First-principles data

Crystal, Space group, Case, Theory, Remark, Result
glassy InGaZnO₄, -, "O atom (bonded to 2 Ga and 1 Zn; 2.71 Å from the defect) at interstitial H (charge +1; as a hydroxyl; nearest metals Zn at 2.3 Å, Zn at 2.6 Å, Zn at 2.6 Å, Zn at 2.7 Å and Ga at 2.8 Å)", LAK on r²SCAN geometries, such values missed their lab check; a learned potential made the glass, NQCC C_Q for ¹⁷O 4.72 MHz
a-Si₃N₄ with 4.3 NH₂/nm² and 4.3 NH/nm², -, "reaction [C11H19O2]* + HfCl4 → Cl* + [C11H19O2]HfCl3 at a full inhibitor layer of 2,2,6,6-tetramethyl-3,5-heptanedione (enol) (bound by Hthd + NH2* → C11H19O2* + NH3; 1.7 per nm²), less one molecule per cell,, supercell area of 1.16 nm²", rev-vdW-DF2//r²SCAN+rVV10, not checked against measurements; its edge-sharing tetrahedra may be unusually reactive; one patch of a glass that a learned potential made; the reference layer relaxed to a lower form; the slab has a lower form, transition-state energy relative to the separated reactants 0.72 eV; activation barrier from the adsorbed state 2.40 eV; reaction energy from the separated reactants to the adsorbed products -1.24 eV; overall energy change of reaction from isolated reactants to isolated products -0.50 eV
wurtzite ZnO, P63mc, "Mg on Zn's site next to a vacancy of Zn, charge 0, spin 1, about C1 symmetry, nucleus: Zn with 4 O at 1.94 to 2.01 Å, 2.01 Å from the atom with the most spin", r²SCAN on HSE06 geometries, the isotropic part lacks core polarization, isotropic hyperfine coupling constant of ⁶⁷Zn -9.74 MHz; ⁶⁷Zn anisotropic hyperfine constant b (A∥ = a + 2b) -1.08 MHz
gaseous RuS, -, name: ruthenium monosulfide, ωB97M-V//ωB97X-D3(BJ), -, "Ru 4d character of the vertically ionized orbital 100 %; r_rms (ionized orbital, vertical ionization) 1.0 angstrom"
Lu₂Ni₂In, #65, "r2SCAN cell and atomic positions, with b > a > c", PBEsol + Boltzmann transport with a constant mean free path, the same calculation in r2SCAN missed its lab check; so anisotropic that a polycrystal's value can lie far from the mean, Hall carrier density at 295 K from the absolute value of the average Hall coefficient 5.64 ×10²² cm⁻³; μH(295 K) per nm of mean free path 0.832 cm² V⁻¹ s⁻¹
Ru(acac)3(ad) + O(ad) → Ru(CH₃C(O)CHC(CH₂)O)(acac)2(ad) + OH(ad) at the ruthenium (101̄5) surface, -, acac: acetylacetonate, RPBE//rev-vdW-DF2, this method puts whole depositions too far uphill, ΔrE for separately adsorbed species 0.15 eV
amorphous SiO2 with 4.1 OH per nm², -, "reaction OH* + BuPO3H2 → O2P(OH)Bu* + H2O (BuPO3H2 = butylphosphonic acid), 1.45 nm² cell", ωB97M-V//r²SCAN+rVV10, r2SCAN+rVV10 missed its lab check on barriers; one patch of a glass that a learned potential made; the slab has a lower form, activation barrier from the adsorbed state 0.96 eV; transition-state energy relative to the separated reactants -0.61 eV
gas-phase dissociative electron attachment e⁻ + Sb(vinyl) → Sb + C2H3⁻, -, -, ωB97M-V//ωB97X-D3(BJ), not checked against measurements, 0 K thermochemical limit for the reaction 1.81 eV
(303̄1)[12̄10] symmetric tilt grain boundary of hcp Re, -, -, r²SCAN, may depend on the cell's size, closest Re-Re approach 2.45 angstrom
the gas-phase abstraction AlF3 + CH3 → AlF2 + CH3F, -, -, PBE0-D3(BJ)//ωB97X-D3(BJ), the same calculation in ωB97M-V missed its lab check on activation energies, H(TS) − H(separated reactants) at 298 K on the doublet (S = 1/2) surface 176.4 kJ/mol
amorphous In-Ga-Zn oxide (In:Ga:Zn = 3:2:1), -, "Ga atom (bonded to 4 O; 3.35 Å from the defect) at an O vacancy (charge +2; the missing O was bonded to 2 In and 1 Ga; nearest metals In at 2.0 Å, In at 2.4 Å, Ga at 2.6 Å, Ga at 3.0 Å and Ga at 3.4 Å)", HSE06 on r²SCAN geometries, such values missed their lab check; a learned potential made the glass, C_Q(⁷¹Ga) -11.7 MHz
gaseous Nb(NtBu), -, name: (tert-butylimido)niobium, binary-encounter-Bethe (BEB) theory on Hartree-Fock orbitals with an ωB97M-V threshold, not checked against measurements; Hartree-Fock's electronic state may differ from DFT's, maximum total EI cross section 19.1 Å²; incident electron energy at maximum ionization cross section 68 eV
the reaction IrH(CO)4(g) + 9/2 H2O2(g) → Ir(s) + 4 CO2(g) + 5 H2O(g), -, -, ωB97M(2) with measured sublimation enthalpies, the same calculation in ωB97M-V missed its lab check, reaction enthalpy at 298 K -15.72 eV
the reaction SiBrCl* → SiBr* + Cl* on C49-TiSi2(021), -, -, non-spin-polarized r²SCAN+rVV10//rev-vdW-DF2, the same calculation in rev-vdW-DF2 missed its lab check; these minima needn't be the lowest, forward energy barrier measured from the nearest reactant-side minimum along the reaction path 0.022 eV; reverse barrier height measured from the first local minimum past the saddle point 1.284 eV
wurtzite ZnO co-doped with Na (4.17% of cation sites) and Sc (4.17% of cation sites), -, "fully relaxed, single Zn₄₄Na₂Sc₂O₄₈ SQS, single domain", HSE, not checked against measurements, "piezoelectric constant e33 1.25 C/m²; piezoelectric constant e31 -0.55 C/m²; piezoelectric constant e15 -0.41 C/m²; thin-film piezoelectric stress constant e31,f (clamped) -1.20 C/m²"
monoclinic ZrO2, P21/c, "Ge on Zr's site, charge +1, spin 1/2, about C1 symmetry, nucleus: Zr with 7 O at 2.03 to 2.22 Å, 2.21 Å from the atom with the most spin", r²SCAN on HSE06 geometries, the isotropic part is numerically unsure by about 3 MHz; the isotropic part lacks core polarization; in a test radical the isotropic part was over 25% off the all-electron value, ⁹¹Zr isotropic hyperfine coupling constant 8.73 MHz
gaseous ZrF4, -, -, PBE0-D3(BJ), -, Zr-F bond length (central atom to ligand) 1.891 angstrom; q_IAO of the central Zr 1.98 e; QTAIM atomic charge q(Zr) at the central atom 2.78 e
gaseous VO(OH)2, -, name: dihydroxooxovanadium, ωB97X-D3(BJ), -, center-to-ligand d_min(V–O) 1.565 angstrom; longest V–O distance from the central atom to a ligand 1.785 angstrom; smallest ∠(O–V–O) 119 degrees; θ_max(O–V–O) 121 degrees
Si(CH₃)(N(C(CH₃)(NCH₃))(CH₃))(ads) on copper (111), -, -, r²SCAN+rVV10//rev-vdW-DF2, the same calculation in rev-vdW-DF2 missed its lab check, "energy of formation from CH₄(g), NH₃(g), SiH₄(g) and H₂(g) 3.83 eV"
the gas-phase dissociative electron attachment e⁻ + SnFI2 → SnFI⁻ + I, -, -, r²SCAN-D4//ωB97X-D3(BJ), not checked against measurements, 0 K thermochemical limit for the reaction -0.60 eV
In3AlAs4, P-43m, "Zn on In's site, an ordered alloy, with the pure elements as reservoirs", rev-vdW-DF2 with HSE06 band edges, not checked against measurements, formation energy (EF = Eg/2) 0.23 eV; q minimizing the formation energy E_f(q) at EF = Eg/2 above the VBM -1 e
B1 MgO, -, "point defect Co_Mg, lowest-energy structure taken separately for each charge", DD-r²SCAN, the supercell may bias an open shell's anisotropy; not checked against measurements, "slope of the defect formation energy versus biaxial strain in the (001) plane (tensile positive) for charge state 0 -15 meV/%; dE_f/dε (uniaxial stress ∥ [110], tensile ε > 0, q = 0) -7 meV/%"
Mo (single atom) / free-standing pristine 1L 1T-PtS₂, -, -, RPBE on r²SCAN+rVV10 geometries, not checked against measurements; a trap on the path costs more to leave; this method shows no barrier at that structure, cross-layer diffusion barrier starting at the landing site -0.01 eV
the aqueous cleavage of the Si-N bond of Si(NH2)F2-NH2 (a cluster model of silicon nitride) by acid hydrolysis with H3O⁺, -, "3 further explicit waters, etchant at 1 mol/L, associative path", ωB97M-V/SMD//B3LYP-D4, this method missed its lab check, "ΔG‡ of TS4 measured from the separated reactants (Si–O bond-forming step, 25 °C) -49.6 kJ/mol; Gibbs free energy at 25 °C of adduct intermediate Int5 referenced to the infinitely separated reactants -76.5 kJ/mol; Gibbs energy of the fifth transition state relative to the separated reactants (Si-N breaks and H transfer, 25 °C) -18.0 kJ/mol; Gibbs free energy change from the separated reactants to the product complex at 25 °C -112.4 kJ/mol"